Simulation summary

overall deposition reaction Ir(CH2CHCH2)(CO)3(g) + 3 O2(g) → Ir(s) + 3 CO2(g) + 3 CO(g) + 5/2 H2(g) by CCSD(T) with measured sublimation enthalpies => enthalpy change of the reaction at 298 K -11.56 eV
sinoite (Si2N2O), substitutional cobalt on the silicon site, charge +1, spin 3, about C1 symmetry, nucleus: Si with 1 O at 1.61 Å and 3 N at 1.71 to 1.75 Å, 3.09 Å from the atom with the most spin by DD-PBE0 on HSE06 geometries => spin density integrated over the atom's Voronoi cell 0.007 electrons
Ru(EtCp)2 adsorbed on bare anatase TiO2(101), adsorbed as the whole molecule, 0.52 per square nanometre by r2SCAN+rVV10 (remark: the gap nearly closes, so it's sensitive to the cell and method) => E_def(surface) 0.03 eV, distortion energy of the adsorbate, E_dist,ads 0.06 eV
wurtzite ZnO in P63mc, Cr on Zn's site, in its lowest form at each charge by r²SCAN (remark: not checked against measurements) => lowest principal value of the defect elastic dipole, q = +1, Fermi energy at the valence-band maximum (expansion positive) -0.3 eV, middle principal elastic dipole moment at charge +1, Fermi level at VBM (sign convention: positive expands the crystal) 1.7 eV, P1 in the +1 charge state for EF = Ev (elastic dipole principal values ordered P1 ≥ P2 ≥ P3, positive for dilatation of the crystal) 5.4 eV
amorphous In-Ga-Zn-O (In:Ga:Zn = 10:1:1), O atom (neighbours In at 2.13 Å (which has 4 O), In at 2.21 Å (5 O), In at 2.38 Å (6 O), In at 2.40 Å (5 O); 2.5 Å from the defect) at an O vacancy (charge +2; the missing O was bonded to 4 In; nearest metals In at 2.3 Å, In at 2.5 Å, In at 2.5 Å, In at 3.1 Å and In at 3.6 Å), broadening width 1 eV, energies corrected to reproduce the experimental peak in ZnO by r2SCAN with half a core hole (remark: such values missed their lab check; a learned potential made the glass) => O K-edge onset energy (σ = 0.25 Mb) 530.82 eV, normalized first moment of the O K-edge XAS spectrum over 528–548 eV 537.62 eV, position of the 1st of 3 absorption peaks at the O K edge 532.2 eV, O K-edge absorption peak energy (2nd of 3 peaks) 535.4 eV, O K-edge XAS peak energy E_peak (3rd of 3) 538.3 eV
AlV2C in No. 194, substitutional lithium on the vanadium site by r²SCAN => magnetic moment on the Li atom 0 Bohr magnetons, defect relaxation volume 1.6 Å3, shortest lithium-carbon distance 2.06 Å
reactant complex of the gas-phase reaction HfCp2Cl2 + cyclo[OSiH2OSiH2] → Hf(OSiH2OSiH2(cyclo[CHCHCHCHCH]))CpCl2, singlet; second reactant: a molecular model of a siloxane ring of two Si; surface modeled: silica by r2SCAN-D4//ωB97X-D3(BJ) (remark: not checked against measurements) => relative enthalpy at 298 K (vs. separated reactants) -43.3 kJ mol⁻¹
theta-Al2O3 in C2/m, Hf on Al's site next to a vacancy of O, charge 0, spin 1/2, on the Al site with 6 O at a mean 1.93 Å and the O site with 3 Al at a mean 1.79 Å, about Cs symmetry, nucleus: Hf with 5 O at 2.07 to 2.27 Å, part of the defect and with the most spin by DD-PBE0 on HSE06 geometries => spin density integrated over the atom's Voronoi cell 0.484 electrons
bixbyite In2O3 in No. 206, hydrogen–zinc defect pair (H_i–Zn_In), 6-fold O-coordinated In site, mean distance 2.19 Å, total magnetic moment 1 μB for q = +1 and 0 μB for q = 0, metastable configuration for q = 0 by HSE06 (remark: such values missed their lab check) => energy of the effective phonon mode at charge +1, 1D configuration coordinate for the +1/0 transition 25 meV, reorganisation energy λ for q = 0, starting at the q = +1 equilibrium geometry 1.16 eV, Huang-Rhys parameter for charge state 0, from the relaxed geometry of charge state +1 34, energy of the effective phonon mode at charge 0, 1D configuration coordinate for the +1/0 transition 30 meV, PL FWHM (0 K, electron capture, initial charge +1) 0.49 eV
elementary step CH3CH2OH* → CH3CHOH* + H* on the Ru(0001) surface precovered by 1.9 chd nm⁻², 1.59 nm² cell, chd: 1,3-cyclohexadiene by harmonic transition-state theory on rev-vdW-DF2 (remark: this method missed its lab check on clean surfaces' barriers) => log10 of the forward rate constant in s⁻¹ at 200 °C 6.1, log10 of the forward rate constant in s⁻¹ at 300 °C 7.2, log10 of the forward rate constant in s⁻¹ at 400 °C 8.0, log10(k_rev/s⁻¹) at 300 °C, per site at unit coverages 5.3
amorphous InGaO_x (In/Ga = 1/1), O atom (neighbours Ga at 1.83 Å (which has 3 O), In at 2.06 Å (6 O), In at 2.10 Å (5 O); 2.4 Å from the defect) at an O vacancy holding one H (charge -1; as H on metal; the missing O was bonded to 1 In and 3 Ga; nearest metals In at 1.5 Å, Ga at 1.7 Å, Ga at 2.1 Å, Ga at 2.7 Å and Ga at 3.0 Å) by LAK ΔSCF on r2SCAN geometries (remark: not checked against measurements; a learned potential made the glass; metals trap two of the electrons, and in HSE06 such forms are almost never as stable as charge +1; includes a lasting rearrangement of the glass; without the cell's charged background, about 0.2 eV higher per unit of positive charge) => O 1s BE shift vs. mean O BE of the defect-free film -0.20 eV
tetragonal (P42/nmc) Hf0.5Zr0.5O2 with La on 12.5% of the cation sites and compensating vacancies on 3.12% of the O sites, clamped to the polar phase's (111) plane at -2% biaxial strain, in its own lowest orientation, one quasi-random Hf14Zr14La4O62 cell by r2SCAN+rVV10 (remark: this method missed its lab check; the tetragonal cell is distorted, and is tetragonal only on average) => energy relative to the antipolar Pbca film -31.7 meV per formula unit
t-ZrO2 (101) slab in vacuum (P42/nmc, 6 cation layers), indexed on a 3.6 × 3.6 × 5.2 Å cell, with 2 H2O taken up on each face, doped with 1 La for Zr and 1 interstitial H per 45 Å² cell, dopants in the second cation layer by r2SCAN on r2SCAN+rVV10 geometries (remark: the same calculation in r2SCAN+rVV10 missed its lab check) => segregation energy E_seg relative to the centre of the film (negative if favourable) -0.417 eV per La
SiHCl3 adsorbed on Si-terminated TaSi2(10-12) precovered with 11.8 Si per nm², 1.53 nm² cell by optB88-vdW//rev-vdW-DF2 (remark: the same calculation in rev-vdW-DF2 missed its lab check on clean surfaces) => adsorption energy (negative values indicate binding) -0.61 eV
hydroxylated m-HfO2(001) with 7.6 bridging OH/nm², band of the O-H stretch of hydrogen-bonded OH bonded to two Hf (the lower in wavenumber of 2 such; one mode per cell) at the reacting site after the step O-H* + MoO2Cl2 → O-MoO2Cl* + HCl, lateral cell size 1.1 nm² by rev-vdW-DF2 (remark: not checked against measurements; the product may have lower forms) => absolute IR intensity A per cell (E-field perpendicular to the surface) 2.2 km/mol
amorphous GaZnO_x (Ga/Zn = 5/1), O atom (bonded to 2 Ga and 1 Zn at 1.82 to 2.20 Å), quenched sample no. 4, free of defects by HSE06 on r2SCAN geometries (remark: such values missed their lab check; a learned potential made the glass) => C_Q (e²qQ/h) of ¹⁷O 4.36 MHz